Compound & Space group & Functional & Result \\
\hline
MoPt & P4/mmm, tetragonal & PBEsol+DMFT & maximum long-time d-shell magnetic moment in the paramagnetic phase 0.156 μB; maximum equal-time d-shell moment 1.773 μB; ratio of the quasiparticle effective mass to the band mass 1.114 \\
Ti2MoAl5 & Pmmm, orthorhombic & PBEsol+DMFT & maximum long-time d-shell magnetic moment in the paramagnetic phase 0.211 μB; maximum equal-time d-shell moment 1.744 μB; ratio of the quasiparticle effective mass to the band mass 1.144 \\
Ti2VMoN2 & Imm2 & PBEsol+DMFT & maximum long-time d-shell magnetic moment in the paramagnetic phase 0.318 μB; maximum equal-time d-shell moment 1.872 μB; ratio of the quasiparticle effective mass to the band mass 1.258 \\
Na2MnSnS4 & I-4, tetragonal & PBEsol+DMFT & maximum long-time d-shell magnetic moment in the paramagnetic phase 4.707 μB; maximum equal-time d-shell moment 4.739 μB \\